Calculated properties

According to r²SCAN, a substitutional indium impurity at the aluminum site (InAl) (site 1 of 3) in Pd13Al9 [P-3m1, No. 164] (1 in 18) has a lattice constant a of 8.384 Å, a cell length c of 5.427 Å, an average distance from the impurity site to the 8 nearest atoms of 2.730 Å and an atomic volume change ΔΩ/Ω0 of 1.029 %.
At the r²SCAN level, a substitutional bismuth impurity at the mercury site (BiHg) in Cd5HgS4Se2 [P3m1, No. 156] (1 in 4) shows a lattice constant a of 4.244 Å, a cell length c of 20.82 Å, an average distance from the impurity site to the 4 nearest atoms of 2.760 Å and an atomic volume change ΔΩ/Ω0 of 1.671 %.
At the r²SCAN level, a substitutional ruthenium impurity at the cobalt site (RuCo) in Hf4CoBi2 [C2/c, No. 15] (1 in 4) shows a lattice constant a of 12.19 Å, a lattice parameter b of 11.02 Å, a cell length c of 5.209 Å, an average distance from the impurity site to the 10 nearest atoms of 2.702 Å and an atomic volume change ΔΩ/Ω0 of 1.137 %.
At the r²SCAN level, a substitutional copper impurity at the silicon site (CuSi) in FeSi [Pm-3m, No. 221] (1 in 16) shows a lattice constant a of 2.729 Å, an average distance from the impurity site to the 8 nearest atoms of 2.421 Å and an atomic volume change ΔΩ/Ω0 of 0.195 %.
At the r²SCAN level, a substitutional bismuth impurity at the cadmium site (BiCd) (next to 4 Se) in MgCd4S3Se2 [Cm, No. 8] (1 in 12) shows a lattice constant a of 7.246 Å, a lattice parameter b of 4.204 Å, a cell length c of 17.61 Å, an average distance from the impurity site to the 4 nearest atoms of 2.915 Å and an atomic volume change ΔΩ/Ω0 of 1.619 %.
At the HSE level, a substitutional nitrogen impurity at the oxygen site (NO) (3-fold site) in Zn2HfO4 [C2/m, No. 12] (1 in 20) shows a lattice constant a of 11.21 Å, a lattice parameter b of 3.267 Å, a cell length c of 5.191 Å, an average distance from the impurity site to the 3 nearest atoms of 2.090 Å and an atomic volume change ΔΩ/Ω0 of 0.474 %.
According to GGA-PBEsol, AgCuAu2Sn2 [C2/m, No. 12] has a lattice constant a of 5.799 Å, a lattice parameter b of 13.35 Å and a cell length c of 5.827 Å.
At the r²SCAN level, a substitutional nickel impurity at the cobalt site (NiCo) in Ru2CoCu2Al5 [P4mm, No. 99] (1 in 4) shows a lattice constant a of 2.973 Å, a cell length c of 14.51 Å, an average distance from the impurity site to the 14 nearest atoms of 2.699 Å and an atomic volume change ΔΩ/Ω0 of 0.221 %.
According to HSE, a substitutional chromium impurity at the indium site (CrIn) in thortveitite-type In2Ge2O7 (1 in 6) has a lattice constant a of 6.610 Å, a lattice parameter b of 8.751 Å, a cell length c of 4.915 Å, an average distance from the impurity site to the 6 nearest atoms of 2.007 Å and an atomic volume change ΔΩ/Ω0 of -2.709 %.
At the r²SCAN level, Bi at the Ir position in NiAs-type SnIr (16.7% Bi) shows a lattice constant a of 4.222 Å, a cell length c of 5.489 Å, an average distance from the impurity site to the 8 nearest atoms of 2.983 Å and an atomic volume change ΔΩ/Ω0 of 9.149 %.
According to HSE, Te substituting for Cl in Cs2HfF4Cl2 [C2/m] (1 in 8) has a lattice constant a of 14.16 Å, a lattice parameter b of 6.381 Å, a cell length c of 5.640 Å, a mean shortest interatomic distance from the doping site of 2.984 Å and an atomic volume change ΔΩ/Ω0 of 6.137 %.
According to r²SCAN, KGaH [Cm] has a lattice constant a of 19.17 Å, a lattice parameter b of 14.08 Å and a cell length c of 13.92 Å.